First-principles data

With HSE06 with spin–orbit coupling, we obtain for electrons as charge carriers in antiperovskite copper palladium nitride a Seebeck coefficient at 300 K (doping 1e+18 per cm³) of 31 μV/K, a Seebeck coefficient at 300 K (doping 1e+19 per cm³) of 25 μV/K, a Seebeck coefficient at 300 K (doping 1e+20 per cm³) of -49 μV/K and a Seebeck coefficient at 300 K (doping 1e+21 per cm³) of -28 μV/K.
With r²SCAN with HSE06 band edges, we obtain for a B self-interstitial in tetragonal B1 N3 Sr3 (P4/mmm) (under the most favorable growth conditions for the defect) (remark: further charges may be stable) a formation energy with Fermi level at valence band top (charge +3) of -0.84 eV, a formation energy with Fermi level at valence band top (charge +2) of 0.37 eV, a formation energy with Fermi level at valence band top (charge +1) of 1.65 eV and a formation energy with Fermi level at valence band top (charge 0) of 2.97 eV.
Calculations on orthorhombic Au1 Mn2 Zr6 (Immm) with r²SCAN with spin–orbit coupling yield a magnetic anisotropy constant of 0.27 MJ/m³ and a magnetic anisotropy energy of 0.15 meV per magnetic atom.
Calculations on CaV2O6 (C2/c) (at 300 K) with r²SCAN yield a four phonon percent of heat carrying phonons scattering of 11 and a tunnelling percent of conductivity of 13.
Calculations on monoclinic Br6 Np1 Sn1 (C2/m) with r²SCAN+rVV10 shifted to the HSE06 gap yield an onset of direct absorption at 10 per μm of 2.47 eV and a direct absorption at 589 nm of 8.3 per μm.
With r²SCAN with spin–orbit coupling, we obtain for tetragonal Mn4 Rh1 V5 (P4/mmm) a magnetic anisotropy constant of 0.024 MJ/m³ and a magnetic anisotropy energy of 0.0022 meV per magnetic atom.
With r²SCAN with spin–orbit coupling, we obtain for tetragonal C1 Cr1 In1 Sc2 (P4/mmm) an orbital moments (spins along c, Cr) of -0.015 μB and an orbital moments (spins along a, Cr) of -0.018 μB.
With r²SCAN, we obtain for MgCuAu2 (P4/mmm) a field gradient Vzz (Au) of -5.68 ×10²¹ V/m².
With r²SCAN, we obtain for orthorhombic Ba1 Co2 S3 (Cmcm) a Curie Weiss temperature of -764 K.
Calculations on monoclinic Ir2 La3 O1 (C2/c) with r²SCAN yield a field gradient Vzz (Ir) of -33.2 ×10²¹ V/m², a field gradient's asymmetry (Ir) of 0.26, a quadrupole coupling size (Ir) of 655 MHz and a highest NQR line (Ir) of 331 MHz.
With r²SCAN with spin–orbit coupling, we obtain for orthorhombic Co1 Nb1 Pd1 Rh1 (Pmmm) a magnetic anisotropy constant of 0.49 MJ/m³ and a magnetic anisotropy energy of 0.17 meV per magnetic atom.
Calculations on the 193Ir Mössbauer spectrum of Rh2IrPt9 (P4/mmm) with r²SCAN yield a quadrupole splitting (Ir) of 0.23 mm/s.
Calculations on a H interstitial defect in cubic Ba2 O6 Ti1 Zr1 (Fm-3m) (under the most favorable growth conditions for the defect) with r²SCAN with HSE06 band edges (remark: further charges may be stable) yield a formation energy with Fermi level in mid gap of 0.47 eV.
With HSE06 with spin–orbit coupling, we obtain for AlP0.3125Sb0.6875/AlSb on InAs(001) (remark: the electron barrier from the first layer into the second and hole barrier from the first layer into the second missed their lab checks) an electron barrier from the first layer into the second of 0.306 eV.
Calculations on the 193Ir Mössbauer spectrum of Ca3IrGa2 (Pnma) with r²SCAN yield a quadrupole splitting (Ir) of 2.21 mm/s, a field gradient Vzz (Ir) of 13.9 ×10²¹ V/m² and a field gradient's asymmetry (Ir) of 0.41.
Calculations on orthorhombic Au1 Co1 Cu1 La2 (Cmcm) with r²SCAN with spin–orbit coupling yield a magnetic anisotropy constant of 0.15 MJ/m³.
Calculations on the 193Ir Mössbauer spectrum of monoclinic Cs2 Ir1 K2 O4 (C2/m) with r²SCAN yield a quadrupole splitting (Ir) of 8.29 mm/s, a field gradient Vzz (Ir) of 53.7 ×10²¹ V/m² and a field gradient's asymmetry (Ir) of 0.01.
With r²SCAN with HSE06 band edges, we obtain for an O self-interstitial in monoclinic lanthanum disilicate (La2Si2O7) (C2/m) a transition level above valence band (+2/+1) of 0.09 eV.
With HSE06 with spin–orbit coupling, we obtain for mobile holes (h⁺) in monoclinic As1 Ba2 N1 Zn1 (P2_1/m) a Seebeck coefficient at 300 K (doping 1e+21 per cm³) of 8 μV/K.
Calculations on cubic Gd3 O12 Sb5 (I-43m) (evaluated at temperature T = 300 K) with r²SCAN yield a lattice thermal conductivity in 100 nm grains of 1.3 W/(m K), an isochoric heat capacity of 2.09 MJ/(m³ K), a heat capacity weighted anharmonic linewidth percent of frequency of 4.5 and a cubic forces at classical thermal displacements percent of harmonic of 15.
Calculations on tetragonal Co1 Cu1 Ge2 Sr1 (I-4m2) with r²SCAN with spin–orbit coupling yield an orbital moments (spins along [110], Co) of 0.092 μB.
With r²SCAN, we obtain for the 193Ir Mössbauer spectrum of tetragonal Co1 Ir1 La1 P2 (I-4m2) a quadrupole splitting (Ir) of 0.47 mm/s, a field gradient Vzz (Ir) of 3.00 ×10²¹ V/m² and a field gradient's asymmetry (Ir) of 0.15.
Calculations on rhombohedral Fe8 Hf3 Ta1 (R3m) with r²SCAN with spin–orbit coupling yield a magnetic anisotropy constant of -0.059 MJ/m³ and a magnetic anisotropy energy of -0.0078 meV per magnetic atom.
Calculations on hexagonal Fe6 Mg1 P4 (P-6m2) with r²SCAN yield a Curie Weiss temperature of 350 K.
Calculations on orthorhombic I3 K1 O13 V2 (Ima2) (r2SCAN-optimized structure) with G0W0 from r²SCAN yield a calculated least direct gap of 3.09 eV.
With r²SCAN, we obtain for tetragonal Fe3 V2 Zn1 (P4/mmm) a Neel temperature of 1100 K, a fastest magnon speed of 25 km/s and a slowest magnon speed of 16 km/s.
Calculations on triclinic Ba1 La1 Nb1 O6 Zn1 (P1) with r²SCAN yield a rms displacement along one axis at 0 K (Ba) of 0.034 Å, a rms displacement along one axis at 0 K (La) of 0.037 Å, a rms displacement along one axis at 0 K (Zn) of 0.042 Å, a rms displacement along one axis at 0 K (Nb) of 0.032 Å and a rms displacement along one axis at 0 K (O) of 0.060 Å.
With r²SCAN, we obtain for rhombohedral Au2 Mg2 Y1 Zn2 (R-3m) a field gradient Vzz (Au) of 20.6 ×10²¹ V/m², a field gradient's asymmetry (Au) of 0.00, a quadrupole coupling size (Au) of 272 MHz and a highest NQR line (Au) of 136 MHz.
With r²SCAN, we obtain for triclinic F6 H1 Hg1 K1 (P-1) a field gradient Vzz (Hg) of -13.7 ×10²¹ V/m² and a field gradient's asymmetry (Hg) of 0.33.
Calculations on electrons as charge carriers in tetragonal Ba2 Bi2 S1 Sr2 (I4/mmm) with HSE06 with spin–orbit coupling yield a highest power factor over relaxation time (with a coefficient of at least 100 microvolt per K, 600 K) of 7.8 ×10¹⁰ W/(m K² s) and a highest power factor over relaxation time (with a coefficient of at least 100 microvolt per K, 900 K) of 17 ×10¹⁰ W/(m K² s).
Calculations on Sr3Mg2 (R-3c) with r²SCAN yield a volume of 41 Å³ per atom.
With r²SCAN with HSE06 band edges, we obtain for a N dopant on an O site in orthorhombic magnesium niobate (MgNb2O6) (Pbcn) (8d site (0.24, 0.38, 0.42), growth conditions most favorable to the defect) (remark: further charges may be stable) a formation energy with Fermi level at valence band top (charge +3) of -2.87 eV, a formation energy with Fermi level at valence band top (charge +2) of -1.16 eV and a formation energy with Fermi level at valence band top (charge +1) of 0.72 eV.